Calculated properties

At the transition-state theory on HSE06-D3(BJ)//r2SCAN+rVV10 level, the reaction Si3H8(g) → Si3H7* + H* (dissociative adsorption) at two bonded surface atoms (bare Si and bare Si) on Si(110) slab with the remaining surface sites capped by H atoms (A_cell = 1.25 nm²) (remark: r2SCAN+rVV10 missed its lab check on barriers) shows a log_10 r for barrier crossing from the gas phase (r in s⁻¹ per unoccupied site, p = 1 Torr, T = 400 °C) of 2.6, a log_10 r for barrier crossing from the gas phase (r in s⁻¹ per unoccupied site, p = 1 Torr, T = 600 °C) of 2.1, a log_10 r for barrier crossing from the gas phase (r in s⁻¹ per unoccupied site, p = 1 Torr, T = 800 °C) of 1.8, a log_10 r for barrier crossing from the gas phase (r in s⁻¹ per unoccupied site, p = 1 Torr, T = 1000 °C) of 1.6, a log10 of the first-order rate constant in s⁻¹ for barrier crossing from the adsorbed state at 400 °C of 9.0 and a log10 of the first-order rate constant in s⁻¹ for barrier crossing from the adsorbed state at 600 °C of 9.7.
According to transition-state theory on rev-vdW-DF2//r2SCAN+rVV10, the reaction Si2H6(g) + H* → SiH3* + SiH4(g) (exchange with a surface group; the molecule's Si atom gives one of its own H atoms to the leaving group, and takes the surface's) at a surface Ge atom on hydrogen-terminated Ge(110) surface (in-plane supercell area 1.36 nm²) (remark: not checked against measurements) has a lg(r/s⁻¹) per free surface site, gas → TS, 1 Torr, 300 °C of -9.5, a lg(r/s⁻¹) per free surface site, gas → TS, 1 Torr, 400 °C of -7.6, a lg(r/s⁻¹) per free surface site, gas → TS, 1 Torr, 500 °C of -6.2, a log₁₀ of the first-order rate constant for reaction from the adsorbed state, in s⁻¹, at 300 °C of -1.1, a log₁₀ of the first-order rate constant for reaction from the adsorbed state, in s⁻¹, at 400 °C of 0.9 and a log₁₀ of the first-order rate constant for reaction from the adsorbed state, in s⁻¹, at 500 °C of 2.5.
According to transition-state theory on HSE06-D3(BJ)//r2SCAN+rVV10, the etch step (*Ge)(*GeF)(*Si)SiF + HF(g) → (*Ge)(*Si)SiF2 + *GeHF (HF breaking the Si-Ge dimer bond) on Si0.5Ge0.5(100)-(2×1) surface, each dimer atom capped by one F (reactant-state bonds at one Si centre: r(Si–F) = 1.59 Å, r(Si–Si) = 2.36 Å, r(Si–Ge) = 2.39/2.47 Å, cell area = 1.22 nm²) (remark: r2SCAN+rVV10 missed its lab check on barriers; one random arrangement of the alloy) has a log10 of the pseudo-first-order rate constant in s⁻¹ per free site, from the gas at 1 Torr and 25 °C of -13.7, a log10 of the pseudo-first-order rate constant in s⁻¹ per free site, from the gas at 1 Torr and 250 °C of -6.5, a log10 of the pseudo-first-order rate constant in s⁻¹ per free site, from the gas at 1 Torr and 600 °C of -2.6, a log10 of the first-order rate constant in s⁻¹ for reaction of the adsorbed reactant at 25 °C of -9.3, a log10 of the first-order rate constant in s⁻¹ for reaction of the adsorbed reactant at 250 °C of 0.2 and a log10 of the first-order rate constant in s⁻¹ for reaction of the adsorbed reactant at 600 °C of 5.2.
At the transition-state theory on RPBE//r2SCAN+rVV10 level, the etch step (*NH)2(*O)SiF + H2O(g) → (*NH)(*O)SiF(OH) + *NH2 (H2O breaking the Si-N back bond; NH in place of two of the site's O neighbours) on silanol-terminated alpha-cristobalite SiO2 (101) surface, 4.9 OH nm⁻², all single silanols (1.63 nm² slab cell) (remark: r2SCAN+rVV10 missed its lab check on barriers) shows a log10 of the pseudo-first-order rate constant in s⁻¹ per free site, from the gas at 1 Torr and 25 °C of -17.2, a log10 of the pseudo-first-order rate constant in s⁻¹ per free site, from the gas at 1 Torr and 250 °C of -9.1, a log10 of the pseudo-first-order rate constant in s⁻¹ per free site, from the gas at 1 Torr and 600 °C of -4.7, a log10 of the first-order rate constant in s⁻¹ for reaction of the adsorbed reactant at 25 °C of -10.9 and a log10 of the first-order rate constant in s⁻¹ for reaction of the adsorbed reactant at 250 °C of -1.1.
According to transition-state theory on r2SCAN+rVV10, the reaction Si2H6(g) → SiH3* + SiH3* (dissociative adsorption; SiH3 goes to the C atom and SiH3 to the Si atom) at an atom of a step's edge and a top atom bonded to it (bare Si and bare C) on otherwise H-passivated 4H-SiC(000-1) surface with bilayer-high steps (in-plane supercell area 2.62 nm²) (remark: this method missed its lab check on barriers) has a lg(r/s⁻¹) per free surface site, gas → TS, 1 Torr, 1100 °C of 2.9, a lg(r/s⁻¹) per free surface site, gas → TS, 1 Torr, 1350 °C of 2.7 and a lg(r/s⁻¹) per free surface site, gas → TS, 1 Torr, 1600 °C of 2.6.
At the transition-state theory on RPBE//r2SCAN+rVV10 level, the reaction O-Ti(OiPr)3* + O3 → O-Ti(OiPr)2(OCMe2-OOOH)* (oxidant's insertion; following O-H* + Ti(OiPr)4 → O-Ti(OiPr)3* + iPrOH; the grafted Ti is bonded to one O and one OH of the surface) on anatase TiO2(001) ALD starting surface with 4.7 terminal hydroxyls (OH) per nm² (in-plane supercell area 1.28 nm²) (remark: not checked against measurements; one determinant describes ozone poorly) shows a lg(r/s⁻¹) per free surface site, gas → TS, 1 Torr, 100 °C of 0.0, a lg(r/s⁻¹) per free surface site, gas → TS, 1 Torr, 200 °C of 0.4, a lg(r/s⁻¹) per free surface site, gas → TS, 1 Torr, 300 °C of 0.7 and a lg(r/s⁻¹) per free surface site, gas → TS, 1 Torr, 400 °C of 1.0.
According to transition-state theory on RPBE//r2SCAN+rVV10, the reaction NH2* + H2S → SH* + NH3 (surface group's replacement) on NH2/H-terminated AlN(10-10) (one NH2 per surface Al, one H per surface N) (A_cell = 0.93 nm²) (remark: not checked against measurements) has a log_10 r for barrier crossing from the gas phase (r in s⁻¹ per unoccupied site, p = 1 Torr, T = 100 °C) of -18.3, a log_10 r for barrier crossing from the gas phase (r in s⁻¹ per unoccupied site, p = 1 Torr, T = 200 °C) of -14.1, a log_10 r for barrier crossing from the gas phase (r in s⁻¹ per unoccupied site, p = 1 Torr, T = 300 °C) of -11.4 and a log_10 r for barrier crossing from the gas phase (r in s⁻¹ per unoccupied site, p = 1 Torr, T = 400 °C) of -9.4.
According to transition-state theory on HSE06-D3(BJ)//r2SCAN+rVV10, the reaction GeH4(g) → GeH3* + H* (dissociative adsorption) at the two atoms of one dimer (bare Si and bare Si) on clean Si0.75Ge0.25(001)-2×1, strained to the lattice of Si (−1.0%) (2.36 nm² cell) (remark: r2SCAN+rVV10 missed its lab check on barriers; one random arrangement of the alloy) has a lg(r/s⁻¹) per free surface site, gas → TS, 1 Torr, 400 °C of 3.4, a lg(r/s⁻¹) per free surface site, gas → TS, 1 Torr, 600 °C of 3.3, a lg(r/s⁻¹) per free surface site, gas → TS, 1 Torr, 800 °C of 3.3, a lg(r/s⁻¹) per free surface site, gas → TS, 1 Torr, 1000 °C of 3.4, a log₁₀ of the first-order rate constant for reaction from the adsorbed state, in s⁻¹, at 400 °C of 9.5 and a log₁₀ of the first-order rate constant for reaction from the adsorbed state, in s⁻¹, at 600 °C of 10.1.
At the transition-state theory on rev-vdW-DF2//r2SCAN+rVV10 level, the ligand transfer F* + CCl4 → Cl* + CFCl3, which hands Cl to a top Ga atom (originally bonded to 3 F and 2 O) on fluorinated β-Ga2O3 (010) surface with an F coverage of 11.6 nm⁻² (1.37 nm² slab cell) (remark: r2SCAN+rVV10 missed its lab check on barriers; the saddle may be that of another motion; the surface is metastable, as it has a lower form) shows a log10 of the pseudo-first-order rate constant in s⁻¹ per free site, from the gas at 1 Torr and 150 °C of 1.5, a log10 of the pseudo-first-order rate constant in s⁻¹ per free site, from the gas at 1 Torr and 250 °C of 1.6, a log10 of the pseudo-first-order rate constant in s⁻¹ per free site, from the gas at 1 Torr and 350 °C of 1.7, a log10 of the first-order rate constant in s⁻¹ for reaction of the adsorbed reactant at 150 °C of 8.0, a log10 of the first-order rate constant in s⁻¹ for reaction of the adsorbed reactant at 250 °C of 9.0 and a log10 of the first-order rate constant in s⁻¹ for reaction of the adsorbed reactant at 350 °C of 9.6.
According to transition-state theory on ωB97M-V//r2SCAN+rVV10, the ligand transfer F* + GeCl4 → Cl* + GeFCl3, which hands Cl to a top Al atom (originally bonded to 3 O and 3 F) on fluorinated α-Al2O3(0001), with 15.3 F per nm² (1.37 nm² cell) (remark: r2SCAN+rVV10 missed its lab check on barriers; a lower path may exist; a surface atom is also pulled from its site) has a log10 of the pseudo-first-order rate constant in s⁻¹ per free site, from the gas at 1 Torr and 150 °C of -35.4, a log10 of the pseudo-first-order rate constant in s⁻¹ per free site, from the gas at 1 Torr and 250 °C of -28.3, a log10 of the pseudo-first-order rate constant in s⁻¹ per free site, from the gas at 1 Torr and 350 °C of -23.4, a log10 of the first-order rate constant in s⁻¹ for reaction of the adsorbed reactant at 150 °C of -27.6, a log10 of the first-order rate constant in s⁻¹ for reaction of the adsorbed reactant at 250 °C of -19.9 and a log10 of the first-order rate constant in s⁻¹ for reaction of the adsorbed reactant at 350 °C of -14.7.
According to transition-state theory on RPBE//r2SCAN+rVV10, the reaction SiH2Cl2(g) → SiH2Cl* + Cl* (dissociative adsorption; SiH2Cl goes to the P atom and Cl to the Si atom) at the two atoms of one dimer (bare Si and bare P) on otherwise H-terminated Si(001)-(2×1) (in-plane supercell area 2.36 nm²) (remark: r2SCAN+rVV10 missed its lab check on barriers; a barrierless path may exist) has a lg(r/s⁻¹) per free surface site, gas → TS, 1 Torr, 400 °C of -8.7, a lg(r/s⁻¹) per free surface site, gas → TS, 1 Torr, 600 °C of -6.2, a lg(r/s⁻¹) per free surface site, gas → TS, 1 Torr, 800 °C of -4.7 and a lg(r/s⁻¹) per free surface site, gas → TS, 1 Torr, 1000 °C of -3.6.